Calculated properties

formula & space group & theory & result \\
\hline
BiCdSe$_2$I & C2/m & r²SCAN+rVV10 & second-order elastic constant C$_{46}$ 4.6 GPa \\
Ni$_5$Rh$_4$Ir & C2/m & DFT-r2SCAN & second-order elastic constant C$_{46}$ 5.3 GPa \\
La$_6$AsP$_3$Se$_2$ & C2/m & r²SCAN+rVV10 & second-order elastic constant C$_{46}$ -10.4 GPa \\
antifluorite Rh$_2$As & - & DFT-r2SCAN & second-order elastic constant C$_{11}$ 381 GPa; second-order elastic constant C$_{12}$ 126 GPa; second-order elastic constant C$_{44}$ 57.7 GPa \\
Y$_2$PtGa$_3$ & Cm & DFT-r2SCAN & second-order elastic constant C$_{44}$ 59.4 GPa; second-order elastic constant C$_{55}$ 50.9 GPa; second-order elastic constant C$_{66}$ 63.1 GPa; second-order elastic constant C$_{15}$ 0.7 GPa; second-order elastic constant C$_{25}$ 16.4 GPa; second-order elastic constant C$_{35}$ 6.3 GPa \\
AgCu2F5 & Cmcm & DFT-r2SCAN & second-order elastic constant C$_{11}$ 240 GPa; second-order elastic constant C$_{12}$ 50.4 GPa; second-order elastic constant C$_{13}$ 92.3 GPa; second-order elastic constant C$_{22}$ 41.1 GPa; second-order elastic constant C$_{23}$ 31.6 GPa; second-order elastic constant C$_{33}$ 111 GPa \\
Rh$_7$Sn$_3$ & C2/m & DFT-r2SCAN & second-order elastic constant C$_{11}$ 318 GPa; second-order elastic constant C$_{12}$ 169 GPa; second-order elastic constant C$_{13}$ 145 GPa; second-order elastic constant C$_{22}$ 296 GPa; second-order elastic constant C$_{23}$ 169 GPa; second-order elastic constant C$_{33}$ 304 GPa \\
HoScO$_3$ & Pnma & DFT-r2SCAN & second-order elastic constant C$_{44}$ 83.0 GPa; second-order elastic constant C$_{55}$ 88.7 GPa; second-order elastic constant C$_{66}$ 108 GPa \\
NbO$_2$ & P2$_1$/c & DFT-r2SCAN & second-order elastic constant C$_{44}$ 83.6 GPa; second-order elastic constant C$_{55}$ 137 GPa; second-order elastic constant C$_{66}$ 77.7 GPa; second-order elastic constant C$_{15}$ 16.2 GPa; second-order elastic constant C$_{25}$ 29.1 GPa; second-order elastic constant C$_{35}$ 38.6 GPa \\
CaMg$_2$Co$_9$ & R$\bar{3}$m & DFT-r2SCAN & second-order elastic constant C$_{11}$ 164 GPa; second-order elastic constant C$_{12}$ 78.0 GPa; second-order elastic constant C$_{13}$ 97.4 GPa; second-order elastic constant C$_{33}$ 234 GPa; second-order elastic constant C$_{44}$ 62.5 GPa; second-order elastic constant C$_{14}$ 16.7 GPa \\
Mg2Rh5B2P & P4/mbm & DFT-r2SCAN & second-order elastic constant C$_{11}$ 323 GPa; second-order elastic constant C$_{12}$ 162 GPa; second-order elastic constant C$_{13}$ 148 GPa; second-order elastic constant C$_{33}$ 336 GPa; second-order elastic constant C$_{44}$ 56.5 GPa; second-order elastic constant C$_{66}$ 101 GPa \\
(C$_6$H$_{10}$N$_2$)Cl$_2$ & P$\bar{1}$ & r²SCAN+rVV10 & second-order elastic constant C$_{44}$ 13.0 GPa; second-order elastic constant C$_{55}$ 13.5 GPa; second-order elastic constant C$_{66}$ 9.0 GPa; second-order elastic constant C$_{14}$ 0.4 GPa; second-order elastic constant C$_{15}$ 2.1 GPa; second-order elastic constant C$_{16}$ 3.4 GPa \\
Ti$_2$CuAu & P4mm & DFT-r2SCAN & second-order elastic constant C$_{11}$ 205 GPa; second-order elastic constant C$_{12}$ 125 GPa; second-order elastic constant C$_{13}$ 122 GPa; second-order elastic constant C$_{33}$ 226 GPa; second-order elastic constant C$_{44}$ 89.6 GPa; second-order elastic constant C$_{66}$ 108 GPa \\
Zn$_4$MnS$_5$ & Cm & DFT-r2SCAN & second-order elastic constant C$_{46}$ 9.4 GPa \\
RhSbO$_4$ & P2$_1$/c & DFT-r2SCAN & second-order elastic constant C$_{44}$ 144 GPa; second-order elastic constant C$_{55}$ 116 GPa; second-order elastic constant C$_{66}$ 188 GPa; second-order elastic constant C$_{15}$ 54.7 GPa; second-order elastic constant C$_{25}$ -35.0 GPa; second-order elastic constant C$_{35}$ 64.8 GPa \\
MoNi2 & Cmcm & DFT-r2SCAN & second-order elastic constant C$_{11}$ 426 GPa; second-order elastic constant C$_{12}$ 193 GPa; second-order elastic constant C$_{13}$ 173 GPa; second-order elastic constant C$_{22}$ 413 GPa; second-order elastic constant C$_{23}$ 159 GPa; second-order elastic constant C$_{33}$ 432 GPa \\